LaCu₄Ni (Cmmm), -2% biaxial strain in the (001) plane
functional: revPBE
DOS within ~0.2 eV of EF: 0.534 states/eV per atom

NbSnO4 (Cmmm)
functional: r2SCAN+rVV10
DOS within ~0.2 eV of EF: 0.237 states/eV per atom

silver indium selenide (AgInSe₂) (P4/nmm), +3% biaxial strain in the (001) plane
functional: RPBE
DOS within ~0.2 eV of EF: 0.315 states/eV per atom

PbSiCSn (R3m)
functional: vdW-DF-cx
DOS within ~0.2 eV of EF: 0.362 states/eV per atom
⟨vF⟩: 8.255 10⁵ m/s

CoCuAl (Imma)
functional: PBE
DOS within ~0.2 eV of EF: 0.571 states/eV per atom
degree of spin polarisation around EF: -21.87 %
highest spin magnetic moment among all atomic sites: 0.981 Bohr magnetons

NbPBr (P6̄m2)
functional: PBE+D3(BJ)
DOS within ~0.2 eV of EF: 0.451 states/eV per atom

Zn₃PBi (Pmm2), +2.4% biaxial strain in the (001) plane, other dimensions held
functional: PBEsol
DOS within ~0.2 eV of EF: 0.249 states/eV per atom
avg. in-plane stress (+ = tension): 2.536 GPa

NbOTe (Pmn2₁), at 20 GPa
functional: PBEsol
DOS within ~0.2 eV of EF: 0.529 states/eV per atom